* uncovered (111) face of iridium, N atom (bonded to C and Ta, and to Ir of the surface) of intact adsorbed Ta(NtBu)(NEt2)3, adsorption density 0.63 nm⁻²: r2SCAN+rVV10 nitrogen–carbon bond length 1.50 Å, nitrogen–tantalum bond length 1.92 Å, interatomic distance of the N-Ir bond (adsorbate to substrate) 2.17 Å, vertical position with respect to the top non-H surface atom prior to adsorption 2.4 Å
* V₂AlC (vanadium aluminum carbide) in P6₃/mmc, Mn-on-C substitution: r2SCAN μ(Mn) 0 μB, defect relaxation volume 12.8 Å^3, shortest manganese-vanadium distance 2.05 Å
* La atom inserted into amorphous Al₃O₃N, most stable site in each amorphous cell, cell-averaged: HSE06 on r2SCAN geometries (remark: not checked against measurements; a learned potential made the glass) (3+/+) thermodynamic transition level above the valence band edge 3.24 eV
* bixbyite In2O3 in Ia-3, Sn on In's site next to a vacancy of O, on the In site with 6 O neighbours at a mean 2.19 Å, net spin 0 μB at charge +3 and 1 μB at charge +2: r2SCAN (remark: one charge is never the lowest (negative U); the pair isn't bound at some charges; such energies were too low in their lab check) E_abs for electron photoemission to the conduction band from q = +2 (vertical) 0.79 eV